DFT results

Within rev-vdW-DF2, CdCl2-type CoCl<sub>2</sub> in R-3m, No. 166 ((0001) biaxial strain, ε<sub>∥</sub> = -2.25%, ε<sub>⊥</sub> = 0) is found to have a largest local magnetic moment (spin contribution) of 2.466 Bohr magnetons, a strain energy per atom of 7.444 meV/atom and an average in-plane stress (tensile positive) of -2.392 GPa. In experiments on unstrained CoCl2 (R-3m), the ordered moment is 3.15 μB (for Co, 4.2 K).